First-principles data

Task: estimate the r2SCAN result for CoPtNi (No. 156).
Answer: density of states within about 0.2 eV of the Fermi level 0.978 states/eV per atom, mean Fermi velocity 3.780 10⁵ m/s, spin polarisation near the Fermi level -69.03 % and largest spin moment on one atom 2.010 μB

Task: estimate the HSE06 result for Ti2Cr (No. 139) ((001)-plane biaxial strain: +3%).
Answer: density of states within about 0.2 eV of the Fermi level 0.893 states/eV per atom and mean Fermi velocity 4.007 10⁵ m/s

Q: What does PBEsol give for La3Cu2Ga4 (C2/m)?
A: The density of states within about 0.2 eV of the Fermi level is 0.614 states/eV per atom, the shear modulus (Hill average) is 40.56 GPa, the Young's modulus (Hill average) is 101.7 GPa, the Poisson's ratio (Hill average) is 0.254, the longitudinal speed of sound in a polycrystal is 4.165 km/s and the transverse speed of sound in a polycrystal is 2.392 km/s.

Q: What does HISS give for La2Au6Tl (P-3m1) (on the lattice of La2Au6Al)?
A: The density of states within about 0.2 eV of the Fermi level is 0.337 states/eV per atom.

Task: estimate the r2SCAN result for Na3GaTe4 (No. 121).
Answer: density of states within about 0.2 eV of the Fermi level 1.082 states/eV per atom

Q: What does r2SCAN give for ordered PbSi0.6Ge0.4 (No. 8)?
A: The density of states within about 0.2 eV of the Fermi level is 0.259 states/eV per atom.

Q: What does r2SCAN give for beta-niobium subcarbide (sheared by +2.25% between the [11-20] and [1-100] axes)?
A: The density of states within about 0.2 eV of the Fermi level is 0.402 states/eV per atom, the energy relative to the unstrained cell is 2.711 meV/atom and the shear stress is 2.701 GPa.

Task: estimate the PBEsol result for Co2NiRuAl4 (No. 25).
Answer: density of states within about 0.2 eV of the Fermi level 0.365 states/eV per atom, spin polarisation near the Fermi level 6.20 %, shear modulus (Hill average) 116.8 GPa, Young's modulus (Hill average) 291.9 GPa, largest spin moment on one atom 0.190 μB and Poisson's ratio (Hill average) 0.249

Q: What does LDA give for HfZrMo2N4 (P3m1)?
A: The density of states within about 0.2 eV of the Fermi level is 0.467 states/eV per atom.

Q: What does r2SCAN give for Ta (tantalum metal) (No. 229) ((111)-plane biaxial strain: +0.5%)?
A: The density of states within about 0.2 eV of the Fermi level is 1.288 states/eV per atom, the mean Fermi velocity is 6.084 10⁵ m/s, the energy relative to the unstrained cell is 0.804 meV/atom and the mean in-plane stress, positive in tension is 1.339 GPa.

Task: estimate the MS-PBEl result for Mg2Ir3Ga (No. 166) (lattice parameters set to Mg2Co3Ga values).
Answer: density of states within about 0.2 eV of the Fermi level 1.039 states/eV per atom

Task: estimate the LDA result for Mn2CoSi (No. 216).
Answer: density of states within about 0.2 eV of the Fermi level 0.806 states/eV per atom, mean Fermi velocity 1.504 10⁵ m/s, spin polarisation near the Fermi level 86.29 % and largest spin moment on one atom 2.236 μB